Computed values

With vdW-DF3-opt1, we obtain for RuCoGaGe (space group F-43m, No. 216) an electronic density of states near the Fermi level (within about 0.4 eV) of 0.475 states/eV per atom. With HISS, we obtain for neutral Si on the Ge site (site 3 of 7) in ordered Ge1.75Si0.25C (space group P3m1, No. 156) (36-atom host supercell) an electronic density of states near the Fermi level (within about 0.4 eV) of 0.117 states/eV per atom. With DFT (PBEsol), we obtain for a neutral Co vacancy (next to 4 Co, 6 Cu and 2 Ni) in Co3NiCu4 (space group Amm2) (32-atom cell) an electronic density of states near the Fermi level (within about 0.4 eV) of 0.907 states/eV per atom, a spin polarization near the Fermi level of -60.05 %, a net magnetic moment of the simulation cell (spin only) of 19.48 Bohr magnetons and a largest local spin magnetic moment μ_spin of 1.649 Bohr magnetons. Calculations on Nb2W5C2N5 (space group P-6m2) with HSE06 hybrid DFT yield an electronic density of states near the Fermi level (within about 0.4 eV) of 0.282 states/eV per atom. Calculations on Y2Ru3Cu (space group R-3m, No. 166) with DFT (PBEsol) yield an electronic density of states near the Fermi level (within about 0.4 eV) of 0.959 states/eV per atom. With r2SCAN meta-GGA, we obtain for Sn-site Cu in Ti2Sn (space group P6_3/mmc, No. 194) (site fraction 1/12) an electronic density of states near the Fermi level (within about 0.4 eV) of 0.879 states/eV per atom. With N12, we obtain for neutral Ag on the Mg site in MgAg5Zn (space group P4/mmm, No. 123) (28-atom host supercell) an electronic density of states near the Fermi level (within about 0.4 eV) of 0.305 states/eV per atom. With mBEEF, we obtain for TiWB2 (space group Amm2, No. 38) an electronic density of states near the Fermi level (within about 0.4 eV) of 0.213 states/eV per atom. Calculations on a neutral La monovacancy in La3Ru2 (space group R-3c, No. 167) (30-atom host supercell) with r2SCAN meta-GGA yield an electronic density of states near the Fermi level (within about 0.4 eV) of 0.664 states/eV per atom. With OFR2, we obtain for Si-site Al (next to 3 Mo, 5 Si and 2 W) in ordered W0.75Mo0.25Ge0.5Si1.5 (space group C2/m, No. 12) (site fraction 1/18) an electronic density of states near the Fermi level (within about 0.4 eV) of 0.189 states/eV per atom. With r²SCAN+rVV10, we obtain for Mn3Fe4 (space group R3m, No. 160) (remark: not the ground state; doubtful: the cells may be in different spin or electronic states, so their differences needn't come from the stated change) an electronic density of states near the Fermi level (within about 0.4 eV) of 0.889 states/eV per atom. With r2SCAN meta-GGA, we obtain for Pd substituting for Cu (14-fold site) in Ir3CoCu2Al6 (space group Pmm2) (1 in 8) an electronic density of states near the Fermi level (within about 0.4 eV) of 0.301 states/eV per atom, a spin polarization near the Fermi level of -9.31 %, a net magnetic moment of the simulation cell (spin only) of 3.795 Bohr magnetons and a largest local spin magnetic moment μ_spin of 1.068 Bohr magnetons.